{"formula": "gaseous Ru(C2H4)(CO)3⁻", "case": "doublet, anion of: tricarbonyl(ethylene)ruthenium", "xc": "ωB97X-D3(BJ)", "center-to-ligand d_min(Ru–C) [Å]": 1.863, "max. central atom-ligand distance d(Ru-C) [Å]": 2.160, "smallest carbon–ruthenium–carbon angle [°]": 98, "maximum bond angle θ(C-Ru-C) [°]": 107, "smallest C-Ru-C2H4 angle [degrees]": 101, "largest C-Ru-C2H4 angle [degrees]": 123}
{"formula": "clean Si(001)-(2×1) with one Sn substituted at the closest like top-layer site that is not bonded to the reaction site", "case": "reaction GeH4(g) → GeH3* + H* (dissociative adsorption) at the two atoms of one dimer (bare Si and bare Si), lateral cell area of 2.36 nm²", "xc": "rev-vdW-DF2//r2SCAN+rVV10", "remark": "r2SCAN+rVV10 missed its lab check on barriers", "barrier height referenced to the adsorbed state [eV]": 0.36, "ΔE‡ measured from the infinitely separated reactants [eV]": 0.00, "activation energy for the back reaction [eV]": 2.12}
{"formula": "diamond cubic Si", "sg": "Fd-3m", "case": "interstitial Mo, net spin 1 μB at charge +1 and 0 μB at charge 0", "xc": "r2SCAN", "remark": "such energies were too low in their lab check", "vertical transition energy for radiative electron capture, initial charge state +1 [eV]": 0.63, "vertical photoionization energy for electron emission from charge state 0 [eV]": 0.76, "vertical photoionisation energy for hole release from charge state +1 [eV]": 0.14}
{"formula": "lone potassium (K) atom on free-standing monolayer h-BN with a six-atom vacancy (one ring) singly H-terminated at each of 6 rim atoms", "case": "at the highest point of the minimum-energy path through the sheet", "xc": "r2SCAN+rVV10", "deformation energy, E_def, of the 2D sheet [eV]": 1.61}
{"formula": "HCl adsorbed on Rh(111) precovered with 7.9 CO per nm²", "case": "1.01 nm² cell", "xc": "rev-vdW-DF2", "minimum adsorbate–surface Cl–Rh distance [Å]": 2.49, "Cl–H bond length in the adsorbate [Å]": 1.35}
{"formula": "bare monoclinic HfO2(001)", "case": "ordered monolayer of the alcohol C18H38O (R-OH → RO* + H*, R = octadecyl, H* on a surface anion)", "xc": "r2SCAN+rVV10 on rev-vdW-DF2 geometries", "remark": "this kind of calculation missed its lab check", "preferred areal density based on per-molecule energy (2.53 versus 3.79) [molecules/nm²]": 2.53}
{"formula": "gaseous CoCl2(py)", "case": "name: dichloro(pyridine)cobalt", "xc": "ωB97X-D3(BJ)", "Co–Cl distance (center to ligand) [Å]": 2.166, "d(Co–N) [Å]": 2.062, "Cl–Co–Cl angle [°]": 148, "minimum bond angle θ(Cl–Co–N) [°]": 105, "widest Cl–Co–N angle [°]": 106}
{"formula": "an O vacancy holding one H in amorphous In-Zn oxide (In:Zn = 2:1)", "case": "charge +1, with H bonded to Zn at 1.70 Å, In at 1.93 Å, and 2.88 Å from the nearest O", "xc": "r2SCAN", "remark": "a learned potential made the glass; this method's wavenumbers just missed their lab check", "highest harmonic vibrational frequency of H [cm-1]": 1443, "Q_B(H) [e]": -0.43}